DFT results

Calculations on the etch step (*Si)2(*SiF)SiF + CF2(g) → (*Si)2SiF-CF2-*SiF (CF2 inserting into the Si-Si dimer bond) on (100) silicon with a 2×1 dimer reconstruction and every dimer atom singly F-terminated (1.18 nm² cell) with transition-state theory on HSE06-D3(BJ)//r²SCAN+rVV10 (remark: r2SCAN+rVV10 missed its lab check on barriers; a barrierless path may exist) yield a log10 of the rate of crossing the barrier in s⁻¹ (from the gas at 1 Torr, per free site, 25 °C) of 0.6, a log10 of the rate of crossing the barrier in s⁻¹ (from the gas at 1 Torr, per free site, 250 °C) of 1.1, a log10 of the rate of crossing the barrier in s⁻¹ (from the gas at 1 Torr, per free site, 600 °C) of 1.5, a log10 of the rate constant of crossing the barrier in s⁻¹ (from the adsorbed state, 25 °C) of 7.8 and a log10 of the rate constant of crossing the barrier in s⁻¹ (from the adsorbed state, 250 °C) of 9.8. Calculations on the etch step (*Ge)(*GeH)(*Si)SiH + HF(g) → (*Ge)(*GeH)(*Si)SiF + H2(g) (HF replacing H) on Si0.5Ge0.5(100)-(2×1) with one H per dimer atom (at a site where one Si atom starts bonded to H at 1.49, Si at 2.36, Ge at 2.40, Ge at 2.45 Å, 1.22 nm² cell) with transition-state theory on ωB97M-V//r²SCAN+rVV10 (remark: r2SCAN+rVV10 missed its lab check on barriers; one random arrangement of the alloy) yield a log10 of the rate of crossing the barrier in s⁻¹ (from the gas at 1 Torr, per free site, 25 °C) of -17.5, a log10 of the rate of crossing the barrier in s⁻¹ (from the gas at 1 Torr, per free site, 250 °C) of -8.6, a log10 of the rate of crossing the barrier in s⁻¹ (from the gas at 1 Torr, per free site, 600 °C) of -3.7, a log10 of the rate constant of crossing the barrier in s⁻¹ (from the adsorbed state, 25 °C) of -11.6 and a log10 of the rate constant of crossing the barrier in s⁻¹ (from the adsorbed state, 250 °C) of -1.4. Calculations on the etch step (*O)SiF3 + HF(g) → *OH + SiF4(g) (HF breaking the last Si-O back bond; once the site has reacted with 2 HF) on a-SiO2 (1.4 free OH nm⁻²) (at the Si that starts bonded to F at 1.56, F at 1.57, F at 1.58 and O at 1.59 Å, whose 1.59 Å bond breaks, 1.45 nm² cell) with transition-state theory on HSE06-D3(BJ)//r²SCAN+rVV10 (remark: r2SCAN+rVV10 missed its lab check on barriers; one patch of a glass that a learned potential made; one site of one small amorphous model; the surface is metastable, as it has a lower form) yield a log10 of the rate of crossing the barrier in s⁻¹ (from the gas at 1 Torr, per free site, 25 °C) of -9.7, a log10 of the rate of crossing the barrier in s⁻¹ (from the gas at 1 Torr, per free site, 250 °C) of -4.5, a log10 of the rate of crossing the barrier in s⁻¹ (from the gas at 1 Torr, per free site, 600 °C) of -1.6, a log10 of the rate constant of crossing the barrier in s⁻¹ (from the adsorbed state, 25 °C) of -5.5, a log10 of the rate constant of crossing the barrier in s⁻¹ (from the adsorbed state, 250 °C) of 2.5 and a log10 of the rate constant of crossing the barrier in s⁻¹ (from the adsorbed state, 600 °C) of 6.8.